We ran r2SCAN+rVV10 on trigonal PuCl₂ (space group P-3m1) and found that its average volume per atom is 26.3 Å³ per atom.

When tetragonal Ag₂PdGeSe₄ (space group I-4) is calculated with r2SCAN+rVV10, the average volume per atom is 24.4 Å³ per atom.

When monoclinic InCrF₆ (space group C2/m) is calculated with r2SCAN+U+rVV10, the average volume per atom is 12.5 Å³ per atom.

We ran r2SCAN+rVV10 on rhombohedral Na₄ScPa₃Se₈ (space group R-3m) and found that its average volume per atom is 24.9 Å³ per atom.